DFT results

formula & case & method & remark & result \\
\hline
CaTiO₃ with the perovskite structure & (001) film biaxially strained by -3%, Pm structure & DFT (LDA) & not checked against measurements & deformation energy vs. the unstressed lattice 113.2 meV per formula unit; in-plane stress (σ_xx + σ_yy)/2 (tensile positive) -11.3 GPa \\
CH₃C(CH₃)NH_ads → CH₃C(CH₃)N_ads + H_ads on silicon-terminated TaSi₂(101̄2) & - & rev-vdW-DF2 & not checked against measurements & energy of reaction with all species adsorbed separately -0.29 eV \\
beta-N₄Si₃ & Cr_Si, charge -1, spin 3/2, about Cs symmetry, nucleus: N with 2 Si at 1.70 Å and 1 Cr at 1.89 Å, 1.89 Å from the atom with the most spin & DFT-HSE06 & - & ¹⁴N HFC principal value A_ii (lowest in magnitude) -4.62 MHz; nitrogen-14 hyperfine interaction tensor eigenvalue with the middle absolute value -4.91 MHz; largest-magnitude principal component of the nitrogen-14 hyperfine interaction -5.62 MHz; core spin-polarisation contribution to the ¹⁴N Fermi contact term 0.07 MHz \\
the gas-phase ion-pair formation e⁻ + AlH(iPr) → Al(iPr)⁺ + H⁻ + e⁻ & - & r2SCAN-D4//ωB97X-D3(BJ) & not checked against measurements & thermochemical threshold E_th(0 K) 8.56 eV \\